DFT results

According to transition-state theory on HSE06-D3(BJ)//r²SCAN+rVV10, the etch step CH2F2(g) → CH2F (on 1 O and 1 Ti) + F (on 1 Ti) (CH2F2 breaking its C-F bond) on uncovered (110) surface of TiO2 in the rutile structure (cell area 1.15 nm²) (remark: not checked against measurements; sensitive to the slab's thickness) has a log10 of the rate per empty site in s⁻¹ for gas-phase reactant at 1 Torr crossing the barrier at 25 °C of -16.1, a log10 of the rate per empty site in s⁻¹ for gas-phase reactant at 1 Torr crossing the barrier at 250 °C of -8.6, a log10 of the rate per empty site in s⁻¹ for gas-phase reactant at 1 Torr crossing the barrier at 600 °C of -4.4, a lg(k/s⁻¹) at 25 °C, reactant already adsorbed of -14.4, a lg(k/s⁻¹) at 250 °C, reactant already adsorbed of -2.8 and a lg(k/s⁻¹) at 600 °C, reactant already adsorbed of 3.5.
At the transition-state theory on r²SCAN+rVV10 level, tetrakis(dimethylamido)hafnium adsorbed on a full inhibitor layer of CF3COOH (bound by CF3COOH + NH2* → C2O2F3* + NH3; 3.4 per nm²), less one molecule per cell, on amorphous Si3N4, surface groups: 4.3 NH2/nm² + 4.3 NH/nm² (supercell area of 1.16 nm²) (remark: not checked against measurements; one patch of a glass that a learned potential made; the slab has a lower form; with estimated vibrations) shows an activation energy of non-dissociative desorption at 250 °C (Arrhenius) of 0.69 eV, a log₁₀ of the Arrhenius prefactor for desorption of the intact molecule, in s⁻¹, at 250 °C of 19.1, a log10 of the first-order rate constant for molecular desorption in s⁻¹ at 150 °C of 10.9 and a log10 of the first-order rate constant for molecular desorption in s⁻¹ at 250 °C of 12.5.
At the optB88-vdW//r²SCAN+rVV10 level, an inhibitor layer of CF3COOH (bound by CF3COOH → C2O2F3* + ½ H2) on bare Ru(0001) (1.57 nm² cell) (remark: r2SCAN+rVV10 missed its lab check on layers' densities and losses) shows a reaction energy per newly adsorbed molecule as the surface density rises from 0 to 0.6 molecules/nm² of -1.47 eV, a reaction energy per newly adsorbed molecule as the surface density rises from 0.6 to 1.3 molecules/nm² of -1.60 eV, a reaction energy per newly adsorbed molecule as the surface density rises from 1.3 to 1.9 molecules/nm² of -1.76 eV, a reaction energy per newly adsorbed molecule as the surface density rises from 1.9 to 2.5 molecules/nm² of -1.68 eV, a reaction energy per newly adsorbed molecule as the surface density rises from 2.5 to 3.8 molecules/nm² of -1.73 eV and a reaction energy per newly adsorbed molecule as the surface density rises from 3.8 to 4.4 molecules/nm² of -1.76 eV.
According to detailed balance with unit sticking on rev-vdW-DF2, CH3OH_ads on iridium (111) (remark: this method missed its lab check on binding energies) has a log10 of the desorption rate constant in s⁻¹ at 200 °C of 9.6, a log10 of the desorption rate constant in s⁻¹ at 300 °C of 10.7 and a log10 of the desorption rate constant in s⁻¹ at 400 °C of 11.4.
According to ωB97M-V//ωB97X-D3(BJ), the loss of Br⁻ from SbClBr2 on gas-phase electron attachment to leave neutral SbClBr (remark: not checked against measurements) has a minimum energy thermochemically required for the reaction at 0 K of -0.57 eV.
According to HSE06 + one-dimensional multiphonon theory, a substitutional technetium impurity at the hafnium site in m-HfO$_2$ (total magnetization (μB): 2 for q = +1, 3 for q = 0) (remark: the host also self-traps holes; from an extrapolated curve; depends on where the coupling is taken; such values missed their lab check badly, and real capture can be far faster) has a direct MPE hole capture cross section at 300 K (initial charge 0) of 1.3e-16 cm², a direct MPE hole capture cross section at 150 K (initial charge 0) of 9.6e-17 cm², a direct MPE hole capture cross section at 450 K (initial charge 0) of 1.8e-16 cm², a C_p (300 K, direct multiphonon capture, defect charge q = 0 before capture) of 8.8e-10 cm³/s and an activation energy of the hole capture cross section near 300 K for charge state 0 of 0.02 eV.
According to LAK ΔSCF on r²SCAN geometries, a metal with a share of the trapped electrons at an O vacancy holding one H (charge -1; with two electrons trapped on metals) in amorphous form of InGaZnO4 (remark: not checked against measurements; a learned potential made the glass; some sites may ionize in a larger cell; some sites aren't minima in HSE06; some sites include a lasting rearrangement of the glass; most sites are probably less stable than at charge +1) has a Ga 2p XPS BE shift variability between sites where the probed atom is Ga (1 SD, n = 25) of 0.28 eV and an In 3d XPS BE shift variability between sites where the probed atom is In (1 SD, n = 36) of 0.33 eV.
According to r²SCAN+rVV10, a loss peak (mostly the O-H stretch of OH bonded to two Zr; the higher in wavenumber of 2 such) in the infrared difference spectrum (after less before, reacting groups only, field normal to the surface, 20 cm-1 line width) of the step O-H* + HfCl4 → O-HfCl3* + HCl on hydroxylated monoclinic ZrO2(-111), with 4.5 bridging OH per nm² (1.3 nm² cell) (remark: not checked against measurements; the product may have lower forms) has an integrated IR intensity of a single line as high as the loss peak, per cell of 20 km/mol.
According to r²SCAN+rVV10, wurtzite GaN with 4.17% Be and 4.17% Ti on the cation sublattice (zero stress, one Ga44Be2Ti2N48 special quasirandom structure (SQS)) has an average Born effective charge of N perpendicular to the c axis of -2.65 e and an average cc component of the Born effective charge tensor of N of -2.79 e.
According to r²SCAN+rVV10, a surface Rh atom (bonded to 9 Rh, and to 2 C of the adsorbate; 0.1 Å above the adsorbate-free surface's top heavy atom; one of 2 alike) beside intact adsorbed aniline on pristine rhodium (111) substrate (adsorption density 1.01 nm⁻²) has a smallest bonded Rh–Rh distance of 2.67 Å, an upper end of the Rh–Rh bond-length range of 2.82 Å, a shortest Rh(surface)–C(adsorbate) bond length of 2.13 Å and a longest Rh–C(ads) bond length of 2.19 Å.
At the ωB97M-V/SMD//B3LYP-D4 level, the aqueous cleavage of the Si-O bond of SiF3-OSO2OH (a cluster model of SiO2 in sulfuric acid) by OH⁻ (1 M etchant, 3 more waters treated explicitly, associative channel) (remark: this method missed its lab check) shows a relative electronic energy of the pre-reactive complex (separated reactants set to zero) of -214.2 kJ/mol, an electronic energy of formation of the first intermediate (adduct) from the isolated reactants of -243.4 kJ/mol, a ΔE(TS2, H transfer) relative to separated reactants of -232.9 kJ/mol, an electronic energy of the adduct intermediate IM2 with respect to the separated reactants of -265.3 kJ/mol, a third-step (Si–O bond scission) transition-state electronic energy relative to the reactants at infinite separation of -241.7 kJ/mol and an electronic energy of the exit-channel complex relative to the separated-reactant asymptote of -269.0 kJ/mol.
According to CCSD(T)-corrected RPA+rSE//r²SCAN+rVV10, pyridine adsorbed on α-cristobalite SiO2(101) with 2.4 OSiMe3 and 2.4 OH per nm² (undissociated, 0.61 molecules/nm²) (remark: not checked against measurements; one of several forms of this termination) has an E_ads (negative for stable adsorption) of -0.73 eV.
At the rev-vdW-DF2 level, intralayer Pt interstitial in free-standing monolayer 2H-MoS2 (remark: the same atoms are lower as another defect; not checked against measurements) shows an E_form (neutral, fcc Pt reference) of 7.21 eV.
At the r²SCAN+rVV10 level, the reaction Zr* + 4 F* + 2 pyridine(g) → Zr vacancy + ZrF4(py)2(g) (py = pyridine) at a top Zr atom (originally bonded to already come out onto the surface, 6.4 Å from its site, and has 6 F) on fluorine-terminated m-ZrO2(-111) with a F surface density of 18.0 nm⁻² (surface: rebuilt, cell area: 1.33 nm²) (remark: not checked against measurements; the surface has many rebuilt forms, and lower ones may exist; the surface is metastable, as it has a lower form) shows an overall reaction energy, normalised to the number of atoms removed of 0.38 eV.
At the ωB97M-V/SMD//B3LYP-D4 with no outer waters level, the aqueous half-reaction [MoF5(OH)]⁻ + H⁺ + e⁻ ⇌ [MoF5(H2O)]⁻ (remark: this method missed its lab check; the method's mean absolute error on like measurements is 0.49 V) shows a standard half-cell reduction potential versus SHE of 0.62 V.
At the rev-vdW-DF2//r²SCAN+rVV10 level, tetrakis(dimethylamido)hafnium adsorbed on a full inhibitor layer of trimethylamine (bound by NMe3 → C3H8N* + ½ H2; 3.4 per nm²) on clean (110) surface of tungsten (supercell area of 1.48 nm²) (remark: not checked against measurements) shows a ΔE_ads for the molecularly adsorbed state (negative = stable) of -0.61 eV.
According to r²SCAN+rVV10, a neutral Ga atom on Si's site in (0001)-oriented 4H-SiC with its surface capped by H atoms (simulation cell of area 0.98 nm²) has a change in the cell's outward dipole (with Ga in the top atomic layer, from the slab with Ga in the fifth atomic layer) of -0.09 e Å and a change in the cell's outward dipole (with Ga in the top atomic layer, without that site's H, from the slab with Ga in the fifth atomic layer) of 0.11 e Å.
At the DFT (r2SCAN) level, H_i defect in amorphous In-Ga-Zn oxide, cation ratio In:Ga:Zn = 3:2:1 (H in a hydroxyl, charge state q = -1, hydroxyl O attached to Zn at 1.96 Å and to In at 2.12 Å, next O 1.49 Å from this H) (remark: a learned potential made the glass; this method's wavenumbers just missed their lab check) shows an O-H stretching mode frequency (harmonic) of 2560 cm^-1, an oxygen–hydrogen bond length of 1.023 Å and a Bader charge of H of 0.61 e.
According to transition-state theory on ωB97M(2)//PBE0-D3(BJ), the gas-phase reaction Ta(NEtMe)5 + HF → TaF(NEtMe)4 + HNEtMe (remark: not checked against measurements; the reactants first form a complex; the barrier from the reactants' complex may be much higher) has a base-10 logarithm of the per-molecule reaction rate in s⁻¹ at 200 °C and p(co-reactant) = 100 Pa of 3.4, a base-10 logarithm of the per-molecule reaction rate in s⁻¹ at 300 °C and p(co-reactant) = 100 Pa of 3.0 and a base-10 logarithm of the per-molecule reaction rate in s⁻¹ at 400 °C and p(co-reactant) = 100 Pa of 2.8.
At the r²SCAN+rVV10 level, Sn_ad on free-standing ML 2H-MoTe2 (remark: the carrier is lower when delocalised; such values missed their lab check) shows a trap level E_t − E_v (−/0) of 1.43 eV, a trap depth E_c − E_t (−/0) of -0.26 eV and a (0/-1) transition level referenced to vacuum of -3.64 eV.
According to DFT (r2SCAN), wurtzite GaN with 12.5% Ca and 12.5% Sn on the cation sublattice (zero stress, single Ga36Ca6Sn6N48 SQS, monodomain state) (remark: the same calculation in r2SCAN+rVV10 missed its lab check) has a piezo coefficient d33 of 5.3 pm/V, a piezo coefficient d31 of -2.4 pm/V, a piezo coefficient d15 of -4.0 pm/V and a piezoelectric strain coefficient d33,f of a laterally clamped film, along c of 3.62 pm/V.
According to rev-vdW-DF2, the elementary step Al(CH3)3F* → Al(CH3)2F* + CH3* on Al-terminated γ-phase TiAl(110) (remark: this method puts whole depositions too far uphill) has a reaction energy relative to isolated adsorbed species, without coadsorbate interactions of -0.36 eV.
At the r²SCAN+rVV10 level, the etch step (*Si)2(*SiH)SiF + HF(g) → (*Si)(*SiH)SiF2 + *SiH (HF breaking the Si-Si back bond; biaxially strained by -2%) on H/Si(100)-(2×1) with H-Si-Si-H dimers (in-plane cell area of 1.14 nm²) (remark: its k-points omit Γ, so the gap may be too wide) shows a slab HOMO energy vs. vacuum before the reaction step of -5.24 eV and a vacuum-aligned LUMO level of the starting slab of -3.62 eV.
According to r²SCAN-D4/SMD//B3LYP-D4, the aqueous cleavage of the Hf-O bond of Hf(OH)2F-OHf(OH)3 (a cluster model of HfO2) by acid hydrolysis with H3O⁺ (3 further explicit waters, etchant at 1 mol/L, hydrolysis) (remark: this method missed its lab check; includes the metal's uptake of water; the metal may hold too few waters; forms with a further bridge, which can be much lower, were left out) has a Gibbs free energy of association of the separated reactants into the reactant complex at 25 °C of -130.2 kJ/mol, a Gibbs free energy of activation for Hf–O bond cleavage at 25 °C relative to the separated reactants of -71.6 kJ/mol and a G_rel of the product complex (25 °C, reference: infinitely separated reactants) of -90.8 kJ/mol.
At the DFT (PBEsol) level, interstitial hydrogen at the coincidence boundary between RuAl(110) and the Ta-terminated (0001) surface of WC-type TaN (1 solute per 1.51 nm², 6:10 surface unit cell match, twist angle 24.7°, TaN strain 1.6% and -0.5%) (remark: the same calculation in r2SCAN missed its lab check; an idealized interface, with no sites tried inside the TaN; the conductor would break within itself first) shows a ΔW_sep per solute atom (Rice-Wang), solute on the TaN fracture surface, negative for embrittlement of -1.24 eV.
According to rev-vdW-DF2, Mg in place of one Cu atom 1.2 Å below the Cu(110) surface (remark: this method missed its lab check on pure metals) has a Mg-for-Cu substitution energy vs. solid magnesium and copper of -0.27 eV and a segregation energy relative to the equivalent site 3.7 Å below the surface (negative if this site is favored) of -0.19 eV.
According to a collision-limit estimate on PBE0-D3(BJ), the gas-phase reaction SeMeEt → SeMe + Et (remark: not checked against measurements) has an upper-limit estimate of log10(k_∞ / s⁻¹) at T = 200 °C of -8.7, an upper-limit estimate of log10(k_∞ / s⁻¹) at T = 300 °C of -3.9 and an upper-limit estimate of log10(k_∞ / s⁻¹) at T = 400 °C of -0.5.
At the HSE06 (partly with r²SCAN force constants) + T-matrix and Boltzmann transport level, Au_{Al} in α-aluminum oxide (space group R-3c, no. 167) (defect charge -2, Au in a relaxed off-site position, scattering by free carriers excluded, 1e20 defects per cm³) (remark: the same calculation in r2SCAN missed its lab check on dopants that give free carriers; the defect's scattering is probably a little low) shows a lattice thermal conductivity perpendicular to the c axis at 300 K of 22.9 W m⁻¹ K⁻¹ and a κ_L ∥ c at 300 K of 24.3 W m⁻¹ K⁻¹.
According to DFT (r2SCAN), In-site-doped InAs (F-43m) with 6.6×10²⁰ Cd atoms per cm³ (3.7% of that sublattice) (neutral dopants in a periodic supercell, undoped r2SCAN+rVV10 lattice parameters) (remark: not checked against measurements) has a mean linear eigenstrain of the cell of -0.037 %, a linear lattice strain per unit dopant concentration of -0.56 Å3 and a calculated strain-only band gap change ΔE_g on doping of 0.006 eV.
At the RPBE//rev-vdW-DF2 level, the reaction Ta(CH3CH(CH2)CH3)Cl4* → TaCl4* + CH3CH(CH2)CH3* on Al-terminated Al3Ta(110) shows an activation energy from the adsorbed reactant of 0.70 eV.
At the PBE0-D3(BJ)//ωB97X-D3(BJ) level, the gas-phase ion-pair formation e⁻ + GaMe(OMe) → GaMe⁺ + OCH3⁻ + e⁻ (remark: not checked against measurements) shows a minimum energy thermochemically required for the reaction at 0 K of 8.58 eV.
At the ωB97X-D3(BJ) level, the transition structure for forming Al(CH2)(CH3)2 and H2O from Al(CH3)3 and OH by gas-phase abstraction (on the S = 1/2 spin surface) shows a length of the breaking C–H bond of 1.44 Å, an order of the breaking carbon-hydrogen bond from Mayer analysis of 0.44, an interatomic distance R(O-H) of the incipient bond of 1.22 Å and a Mayer bond order of the incipient O···H bond of 0.46.